r2SCAN meta-GGA gives the (010) surface of B-type AlP3O9 (P21/c) (ending in O over PO3) a surface energy of 0.46 J m⁻².
r²SCAN+rVV10 gives a disordered solid solution of ScSb₀.₂₃₃As₀.₇₆₇ (Fm-3m, cubic) a formation enthalpy of -1.47 eV per atom.
r2SCAN meta-GGA predicts that RbMg₄Mn₆O₁₅ (Im-3m, cubic) has a magnetic moment of 0.81 μ_B/atom.
HSE06 hybrid DFT gives nitrogen at a substitutional site neighboring zinc at a substitutional site in Si a trap level E_t − E_v (0/-1) of 0.25 eV and a trap depth E_c − E_t (0/-1) of 0.89 eV.
HSE06 hybrid DFT gives the (11-20) surface of C2H5CuINS (P31c) (ending in H over 2 H, from the bulk band edges) an electron affinity of 2.10 eV.
r²SCAN+rVV10 predicts that the (10-10) surface of hexagonal Ge2Sb2Te5 (P-3m1) (ending in half a plane of Ge2Te over SbTe2) has a displacement of surface tellurium atoms away from the middle of the slab of 0.07 Å.
r²SCAN+rVV10 gives Al at infinite dilution in La₃HfBi₅ (P6₃/mcm, hexagonal) (remark: it replaces Hf; with a chemical potential of -0.98 eV for the replaced atom) a solution energy relative to the elemental solute of 0.74 eV.
r2SCAN meta-GGA gives MgSiAsP (Cc, monoclinic) a d_NN(Si–P) of 2.26 Å, a d_NN(Si–As) of 2.35 Å and a d_NN(Mg–P) of 2.54 Å.
r2SCAN meta-GGA predicts that a neutral vacancy on the terbium sublattice in TbAgAs₂ (Pnma, orthorhombic) (Tb-rich) has an unrelaxed defect formation energy of 5.81 eV and a change in total magnetization ΔM (4f moments not counted) of 0.0 μ_B.
r²SCAN+rVV10 predicts that a (01-12)-oriented surface of Li(O₂)₄ (R-3m, rhombohedral) (terminated by 2 O over 2 O and Li) has an average surface stress (f_xx + f_yy)/2 (positive in tension) of 0.2 N/m.
HSE06 hybrid DFT predicts that a (20-1)-oriented surface of Mn₂PtS₆ (C2/m, monoclinic) (terminated by 3 S over Mn₂Pt, from the bulk band edges) has an ionization energy of 6.35 eV.
r2SCAN meta-GGA gives a (110)-oriented surface of Ti₂Si (I4/mcm, tetragonal) (terminated by 2 Ti over Ti and, on the other side, terminated by Ti over 2 Si) an average surface formation energy of 2.67 J m⁻² and an average of the principal surface stresses (mean of both faces, tension positive) of 1.0 N/m.
r2SCAN meta-GGA gives a (010)-oriented surface of NdRhSi₂ (Cmcm, orthorhombic) (terminated by a half layer of Nd over Rh) a WF of 2.67 eV.
r2SCAN meta-GGA gives a (101)-oriented surface of EuPdGa₃ (Cmcm, orthorhombic) (terminated by Ga over EuPdGa) a local moment on the europium atoms nearest the surface of 6.86 μ_B.
r²SCAN with HSE06 band edges predicts that gallium on the germanium site in AgAlGe₂O₆ (C2/c, monoclinic) (remark: further charges may be stable) has a no. of unpaired electrons for defect charge 0 of 1 and a no. of unpaired electrons for defect charge -1 of 0.00.
r2SCAN meta-GGA gives a self-trapped hole (STH) in CuPdSbS₃ (P2₁2₁2₁, orthorhombic) (remark: no self-trapped carrier was found) an energy gain of the trapped state over the delocalized state of 0.00 eV.